DFT results

Q: What does r2SCAN ΔSCF give for a nitrogen dopant on an oxygen site complexed with a carbon dopant on an oxygen site in m-hafnium oxide (charge +1, on the O site with 3 Hf at 2.04 to 2.14 Å, atom: C with 1 N at 1.30 Å and 4 Hf at 2.31 to 2.84 Å, part of the defect) (remark: such values missed their lab check)?
A: The C 1s binding energy minus that of interstitial carbon in charge state +4 is -7.79 eV, the C 1s BE shift due to initial-state effects, relative to the C_i defect at q = +4 is -6.42 eV and the final-state contribution to the C 1s core-level shift relative to interstitial C in charge state +4 is -1.37 eV.

Q: What does r2SCAN+rVV10//rev-vdW-DF2 give for cyclo[CCH(O)CH<sub>2</sub>CH<sub>2</sub>CCHCH<sub>2</sub>CH<sub>2</sub>]* → cyclo[CCH(O)CH<sub>2</sub>CH<sub>2</sub>CCHCH<sub>2</sub>CH]* + H* on Ru(0001) (remark: the same calculation in rev-vdW-DF2 missed its lab check)?
A: The activation barrier relative to the adsorbed reactant is 0.37 eV.

Task: estimate the a mean-field microkinetic model on rev-vdW-DF2 (worse than guessing on published processes) result for AB-type thermal ALD of Rh on Rh(111) (A = [RhCl(PF3)2]2, B = (CH3)2NNH2) (doses: 10 Pa for 2 s then 100 Pa for 10 s, with 5 s purges) (remark: this model missed its lab check; whether it grows is reversed if a metal atom can join or leave the film with one halogen; self-limited growth, with solid C favoured).
Answer: net Rh atom uptake per ALD cycle at 200 °C 4.4 atoms/nm², net Rh atom uptake per ALD cycle at 300 °C 4.2 atoms/nm² and net Rh atom uptake per ALD cycle at 400 °C 4.7 atoms/nm²

Q: What does PBE0-D3(BJ)//ωB97X-D3(BJ) give for the gas-phase dissociative electron attachment e⁻ + BCl3(SMe2) → BCl2(SMe2)⁻ (as loosely held pieces) + Cl (remark: not checked against measurements)?
A: The thermodynamic threshold (T = 0 K) is 3.78 eV.

Task: estimate the LC-ωPBE-D3(BJ)/SMD//B3LYP-D4 with no outer waters result for the aqueous conversion of [ScF(H2O)5]²⁺ (octahedral, singlet) to [ScF(H2O)6]²⁺ (pentagonal bipyramidal, singlet) (balanced by liquid water) (remark: not checked against measurements).
Answer: standard Gibbs free energy change at 25 °C 18.6 kJ mol⁻¹

Q: What does scalar-relativistic PBE0 give for the isolated neutral F–Se diatomic system (CM-frame energies, classical scattering off the repulsive wall of the lowest electronic state found) (remark: not checked against measurements)?
A: The MTCS at 100 eV is 2.58 Å², the MTCS at 300 eV is 1.58 Å², the MTCS at 1000 eV is 0.753 Å² and the MTCS at 3000 eV is 0.339 Å².

Task: estimate the DFT-r2SCAN result for dissolved Al in MoN (molybdenum mononitride) (Pnma) (chemical-potential range limited by precipitation of the pure elements or by vacancies forming spontaneously, without other compounds as competing phases) (remark: not checked against measurements; the perfect host can distort, which makes this less sure; this route is in doubt).
Answer: Q<sub>int</sub> (equilibrium, Mo-rich, from the most stable site) 9.05 eV and Q<sub>int</sub> (equilibrium, N-rich, from the most stable site) 10.08 eV

Task: estimate the optB88-vdW//rev-vdW-DF2 result for WB<sub>4</sub> (tungsten tetraboride) (P6<sub>3</sub>/mmc) (remark: not checked against measurements).
Answer: Gibbs energy of formation, harmonic approximation, 200 °C -0.219 eV per atom, Gibbs energy of formation, harmonic approximation, 300 °C -0.219 eV per atom and Gibbs energy of formation, harmonic approximation, 400 °C -0.219 eV per atom

Q: What does rev-vdW-DF2 give for diffusion of the Mo self-interstitial along the coincidence interface of tetragonal MoSi2(110) with two sheets of graphene (4:13 coincidence cell, 13.9° rotation, graphene strained 2.1% and 1.8%) (remark: the same calculation in r2SCAN missed its lab check; an idealized interface)?
A: The migration barrier along [-111] is 1.09 eV, the migration energy in the plane, orthogonal to [-111] is 1.09 eV, the lowest-direction migration energy relative to bulk is -0.17 eV and the migration barrier in the easiest direction minus the bulk's, plus the segregation energy is -6.75 eV.

Task: estimate the r2SCAN+rVV10 result for the reaction H2O(g) → OH* + H* (dissociative adsorption) at the two atoms of one dimer (bare Si and bare Si) on otherwise hydrogen-terminated Si(001) 2x1 surface (surface supercell of 2.36 nm²).
Answer: zero-point vibrational energy (ZPVE) correction to the barrier height, measured from the adsorbed state -0.15 eV, zero-point vibrational contribution to the energy of the activated complex, relative to the separated reactants -0.05 eV, zero-point energy correction to the adsorption energy before reaction 0.10 eV and ZPE correction to the reaction energy, separated reactants → product 0.01 eV

Task: estimate the r2SCAN+rVV10//rev-vdW-DF2 result for the elementary step SiH<sub>4</sub>* + Cl* → SiH<sub>3</sub>* + HCl* on C49-phase TiSi<sub>2</sub>(021) with Si termination (axis order a < c < b) (remark: the same calculation in rev-vdW-DF2 missed its lab check; DFT didn't follow the whole path).
Answer: activation barrier with respect to the separately adsorbed reactants 1.01 eV

Q: What does DD-RSH-CAM give for a palladium dopant on a silicon site in alpha-quartz silica (P3<sub>2</sub>21)?
A: The emission FWHM at 300 K for hole capture in charge state -2 is 0.88 eV.